crystal; symmetry; method; result
Fe2ScSi2; No. 57; r2SCAN; "antiferromagnetic transition temperature 717 K; mean-field ordering temperature 1650 K; asymptotic Curie temperature 376 K; total magnon bandwidth W_mag 707 meV; maximum spin-wave velocity 78 km s⁻¹; minimum spin-wave velocity 54 km s⁻¹"
C12H8CuN6O7; C2/c; r2SCAN+rVV10; μ_0M 0.033 T
V4Cr3Fe; P4/mmm; r2SCAN; average interband contribution to Im(ε) in the 800–2500 nm range 34
AuCs2I6Br; No. 139; r2SCAN+rVV10; "Bader partial charge averaged over Cs sites 0.86 e; Bader partial charge averaged over Au sites 0.09 e; Bader partial charge averaged over I sites -0.27 e; Bader partial charge averaged over Br sites -0.18 e"
EuSr2I6; No. 12; HSE06; calculated band gap 3.29 eV
KNaCuCl3; Cmcm; r2SCAN; "m*_h,a 3.5 m0; hole eff. mass (c direction) 29 m0"
WP4O13; No. 2; r2SCAN+rVV10; "average volume of tungsten atoms by Bader partitioning 8.5 Å^3; average volume of phosphorus atoms by Bader partitioning 3.0 Å^3; average volume of oxygen atoms by Bader partitioning 15.4 Å^3"
Zn2Pd3Ti4; No. 164; r2SCAN; "interband ε_2 at 3 eV 12; interband ε_2 at 5 eV 11"